We ran DFT-LDA on Co2PtCu (Pmmm) and found that its magnetocrystalline anisotropy (positive for an easy axis) is 0.246 meV/atom, its magnetocrystalline anisotropy per volume (positive for an easy axis) is 3.399 MJ/m³, its orbital moment of the most magnetic element is 0.080 μB, its Poisson's ratio (Hill average) is 0.307, its longitudinal speed of sound in a polycrystal is 5.421 km/s and its transverse speed of sound in a polycrystal is 2.861 km/s. When HfFe4Zr (F-43m) (+1% uniaxial strain along [001]) is calculated with DFT-LDA (remark: doubtful), the magnetocrystalline anisotropy (positive for an easy axis) is 0.017 meV/atom, the magnetocrystalline anisotropy per volume (positive for an easy axis) is 0.212 MJ/m³, the orbital moment of the most magnetic element is 0.061 μB, the energy relative to the unstrained cell is 0.567 meV/atom and the uniaxial stress, positive in tension is 1.323 GPa. We ran DFT (PBEsol) on Mn2FePtPd2 (P4mm) (remark: not the ground state; doubtful) and found that its magnetocrystalline anisotropy (positive for an easy axis) is 0.485 meV/atom. When RhNi4 (I4/mmm) (+1% equibiaxial strain in (001)) is calculated with rVV10 (remark: doubtful: the k-mesh, or the interpolation on it, may be too coarse), the magnetocrystalline anisotropy (positive for an easy axis) is 0.069 meV/atom and the magnetocrystalline anisotropy per volume (positive for an easy axis) is 0.928 MJ/m³.